formula & symmetry & system & theory & remark & result \\
\hline
ZrRuIr$_{2}$ & P4/mmm, no. 123 & - & RPA@PBEsol & doubtful: it includes the strain energy of another functional's geometry & E$_{f}$ -0.59 eV per atom \\
Hf$_{2}$RuAl$_{3}$ & P6$_{3}$/mmc, no. 194 & +1.2% [11$\bar{2}$0] uniaxial strain & DFT-LDA & - & mean density of states in a window of roughly ±0.4 eV centred on E$_{F}$ 0.784 states/eV per atom \\
1T-molybdenum disulfide & - & under 2 GPa & WC & - & mean density of states in a window of roughly ±0.2 eV centred on E$_{F}$ 0.448 states/eV per atom; average electron speed at the Fermi level 3.871 10⁵ m/s \\
ZnHg$_{4}$S$_{2}$Se$_{3}$ & Imm2, no. 44 & constrained to the CdHg$_{4}$S$_{2}$Se$_{3}$ lattice & HSE06 hybrid DFT & - & theoretical band gap 0.29 eV \\
Ag$_{5}$Cu$_{3}$ & P2/m, no. 10 & +0.8% equibiaxial strain in (001) & PET-OMAD-S (machine-learned potential) & - & E$_{strained}$ − E$_{unstrained}$ 0.783 meV per atom; ⟨σ$_{∥}$⟩ (tension positive) 1.059 GPa \\
O1-nickel dioxide & P$\bar{3}$m1, no. 164 & P$\bar{3}$m1 symmetry prior to optimization & PBE0 & - & theoretical minimum direct energy gap 3.274 eV \\
Mn$_{2}$RuC$_{6}$N$_{6}$ & P$\bar{3}$1m, no. 162 & - & HSE06 hybrid DFT & - & theoretical band gap 4.25 eV \\
W$_{2}$CrMn & Fm$\bar{3}$m, no. 225 & - & HSE06 hybrid DFT & doubtful: a missing or small moment may come from starting with too little spin, or none & mean density of states in a window of roughly ±0.2 eV centred on E$_{F}$ 0.438 states/eV per atom; average electron speed at the Fermi level 4.610 10⁵ m/s; isotropic shear modulus μ (Hill approximation) 159.9 GPa; Young's modulus (Voigt–Reuss–Hill average) 410.0 GPa; elastic tensor component C$_{11}$ 532.2 GPa; elastic tensor component C$_{12}$ 203.6 GPa \\
Sr$_{2}$MgNbO$_{6}$ & C2/m, no. 12 & - & DFT (PBEsol) & - & mean atomic volume 12.7 A^3/atom \\
tellurium dioxide & C2/c, no. 15 & shear strain of +4.5% between the [100] and [010] directions & rev-vdW-DF2 & - & m$_{h}$* (harmonic average over directions) 1.046 m₀; E$_{strained}$ − E$_{unstrained}$ 1.942 meV per atom; shear stress τ 0.855 GPa \\
CdZnSe2 & P3m1 & -2.4% biaxial strain in the (0001) plane & PET-OMat-S+D3(BJ) (machine-learned potential) & - & lowest Γ-point phonon frequency excluding acoustic modes (imaginary reported as negative) 35.57 cm^-1 \\
ScPtCo2 & P4/mmm & spins up-down-up-down & HSE06 hybrid DFT & doubtful: the cells may be in different spin or electronic states, so their differences needn't come from the stated change & mean density of states in a window of roughly ±0.4 eV centred on E$_{F}$ 0.323 states/eV per atom; energy referenced to the solution from a parallel initial spin alignment 40.28 meV per Co atom \\
TiSn4S10 & P-3m1 & - & PBEsol+DMFT & - & largest paramagnetic-state d-shell local moment at long times 0.000 μB; highest instantaneous on-site magnetic moment of the d electrons 1.412 μB \\
InGa$_{3}$N$_{2}$As$_{2}$ & P3m1, no. 156 & - & PET-OMAD-S (machine-learned potential) & without LO-TO splitting & highest optical phonon frequency at Γ 602 cm^-1 \\
AgInSeTe & R3m, no. 160 & -2.4% equibiaxial strain in (0001) & TM & - & theoretical band gap 0.00 eV \\
HgZn$_{4}$S$_{2}$Te$_{3}$ & Cm, no. 8 & -2.25% equibiaxial strain in (001) & HSE06 hybrid DFT & - & first-shell Te bond distance (max.) 2.807 Å; out-of-plane strain ε$_{⊥}$ for the (001) orientation 2.186 % \\
strontium arsenide & P$\bar{3}$m1, no. 164 & - & r2SCAN meta-GGA & doubtful: it relaxed to a cell whose proportions differ from the given one's by over 8% & theoretical band gap 1.42 eV \\
arsenic sulfoiodide & P$\bar{1}$, no. 2 & - & HSE06+D3(BJ) & - & theoretical minimum direct energy gap 2.132 eV \\
Zr$_{2}$TaMn$_{3}$ & P4/mmm, no. 123 & +1.6% axial strain along [001] at fixed cross-section & r2SCAN meta-GGA & doubtful & spin polarisation in the vicinity of the Fermi level -35.71 % \\
GaAl$_{2}$B$_{5}$N$_{8}$ & P3m1, no. 156 & - & rVV10 & - & mean density of states in a window of roughly ±0.4 eV centred on E$_{F}$ 0.094 states/eV per atom \\
Sc$_{5}$BiSe$_{4}$ & Immm, no. 71 & - & r2SCAN meta-GGA & - & unit-cell parameter a 3.942 Å; lattice parameter b 5.600 Å; c-axis lattice parameter 19.68 Å; ρ$_{calc}$ 5.730 g/cm3; mean nearest-neighbour distance 2.739 Å; smallest first-neighbour distance of bismuth 2.800 Å \\
MgHgCd$_{2}$Te$_{4}$ & R3m, no. 160 & constrained to the MgHgZn$_{2}$Te$_{4}$ lattice & r2SCAN meta-GGA & - & electron effective mass 0.09 m₀ \\
inverse perovskite Ca$_{3}$SnO & - & under 1 GPa & r2SCAN50 & - & theoretical band gap 2.39 eV \\
Ta2Ti3C2N3 & P3m1 & - & r2SCAN meta-GGA & - & mean density of states in a window of roughly ±0.2 eV centred on E$_{F}$ 0.748 states/eV per atom \\